Simulation summary

Q: What does optB88-vdW//rev-vdW-DF2 give for the elementary step HCOOH* → HCO* + OH* on the Rh(211) surface precovered by acetylacetonate (1.7 per nm²) (1.78 nm² cell, acac: acetylacetonate) (remark: not checked against measurements)?
A: The reaction energy (each species adsorbed separately) is -0.58 eV.

Q: What does rev-vdW-DF2 give for AlH2–N(CH3)2 bond cleavage in adsorbed AlH2(N(CH3)2), leaving AlH2* and N(CH3)2*, on the Al/Ru-terminated (110) surface of RuAl (remark: this method puts whole depositions too far uphill)?
A: The reaction energy (each species adsorbed separately) is 0.89 eV.

Task: estimate the RPBE//rev-vdW-DF2 result for HCOOH(ads) → HCOO(ads) + H(ads) on Ir(211) at a CH2CHCH2 precoverage of 1.8 nm⁻² (cell cross-section 1.09 nm^2) (remark: not checked against measurements).
Answer: reaction energy (each species adsorbed separately) -1.13 eV